Simulation summary

According to r2SCAN, MnBr2 (manganese bromide) (space group #162) has a net spin moment of 0.6 μB per atom.
According to r2SCAN, YbMnB4 (ytterbium manganese boride) (space group #191) has a net spin moment of 0.5 μB per atom.
At the HSE06 level, β-Ca2SiO4 (space group #14) shows a net spin moment of 0.0 μB per atom.
At the r2SCAN level, Na2ZnAl2O5 (sodium zinc aluminum oxide) (space group #12) shows a net spin moment of 0.0 μB per atom.
According to PBE, KBaPt2P2 (space group P21) has a net spin moment of 0.0 μB per atom.
At the r2SCAN level, intermetallic MoBe (space group #63) shows a net spin moment of 0.0 μB per atom.
At the r2SCAN level, Li2CuVO4 (lithium copper vanadium oxide) (space group #31) shows a net spin moment of 0.0 μB per atom.
At the r2SCAN+rVV10 level, LiBa2GaS4 (lithium barium gallium sulfide) (space group #11) shows a net spin moment of 0.0 μB per atom.